Calculated properties

| formula | symmetry | case | functional | result |
|---|---|---|---|---|
| CdZn2SSe2 | P3m1, #156 | (11-20) slab, t_film = 4.0 Å | PBEsol | average nearest-neighbor distance 2.341 Å; slab thickness between the outermost nuclei 2.443 Å; minimum nearest-neighbour distance 2.258 Å |
| fluorite-type PtAl2 | - | (111) slab, t_film = 6.8 Å | PBEsol | average nearest-neighbor distance 2.498 Å; slab thickness between the outermost nuclei 4.576 Å; minimum nearest-neighbour distance 2.491 Å |
| SnGeSTe | Cm, #8 | (010) slab, t_film = 8.4 Å | PBE | average nearest-neighbor distance 2.619 Å; slab thickness between the outermost nuclei 6.580 Å; minimum nearest-neighbour distance 2.421 Å |
| ordered Hf0.5Zr0.5N | P-6m2, #187 | (11-20) slab, t_film = 7.9 Å | r2SCAN | average nearest-neighbor distance 2.156 Å; slab thickness between the outermost nuclei 6.328 Å; minimum nearest-neighbour distance 2.063 Å |
| 3R-MoSe2 | - | two-dimensional crystal, thickness of 2 layers | PBE+D3(BJ) | average nearest-neighbor distance 2.529 Å; vertical height h between the lowest and highest atoms 9.712 Å; average spacing between adjacent layers 6.360 Å |
| Li4Cl3Br | R-3m | (11-20) surface, 7.4 Å film | PBE | average nearest-neighbor distance 2.383 Å; slab thickness between the outermost nuclei 6.267 Å; minimum nearest-neighbour distance 2.322 Å |
| MnCoAl2 | - | (110) thin film, ≈8 Å thick, Al → Ga substitution at the outermost Al sites | PBEsol | average nearest-neighbor distance 2.445 Å; vertical height h between the lowest and highest atoms 6.217 Å; shortest interatomic distance between a substituted site and the remainder of the film 2.427 Å |
| hcp Y | - | (10-10) slab, t_film = 9.3 Å | PBEsol | average nearest-neighbor distance 3.413 Å; slab thickness between the outermost nuclei 7.093 Å; minimum nearest-neighbour distance 3.379 Å |
| InGaAlAs3 | Imm2, #44 | (100) slab, t_film = 6.2 Å | PBEsol | average nearest-neighbor distance 2.493 Å; slab thickness between the outermost nuclei 4.732 Å; minimum nearest-neighbour distance 2.455 Å |
| Pb2Sn2S3Se3 | C2/m, #12 | two-dimensional crystal, 1-layer-thick film | PBE+D3(BJ) | average nearest-neighbor distance 2.687 Å; vertical height h between the lowest and highest atoms 6.632 Å; a-axis length 3.979 Å; unit-cell parameter b 6.987 Å |
| HfTaNbC3 | Imm2 | (010) surface, 9.0 Å film | PBEsol | average nearest-neighbor distance 2.160 Å; slab thickness between the outermost nuclei 6.800 Å; minimum nearest-neighbour distance 2.056 Å |
| ordered Ga0.8Al0.2As | Cm, #8 | (11-20) slab, t_film = 6.0 Å | r2SCAN | average nearest-neighbor distance 2.439 Å; slab thickness between the outermost nuclei 4.478 Å; minimum nearest-neighbour distance 2.420 Å |
| Li4Mg2AuGa | R3m, #160 | (11-20) slab, t_film = 11.5 Å | PBE | average nearest-neighbor distance 2.751 Å; slab thickness between the outermost nuclei 9.527 Å; minimum nearest-neighbour distance 2.647 Å |
| CuO | P4_2/mmc, #131 | (101) slab, t_film = 10.3 Å | PBE | average nearest-neighbor distance 1.910 Å; slab thickness between the outermost nuclei 8.809 Å; minimum nearest-neighbour distance 1.856 Å |
| LiAg3Br4 | C2/m | (010) surface, 4.1 Å film | PBE | average nearest-neighbor distance 2.464 Å; slab thickness between the outermost nuclei 3.490 Å; minimum nearest-neighbour distance 2.362 Å |
| NbWCN | P3m1 | (11-20) surface, 4.4 Å film | PBE | average nearest-neighbor distance 2.086 Å; slab thickness between the outermost nuclei 2.856 Å; minimum nearest-neighbour distance 2.027 Å |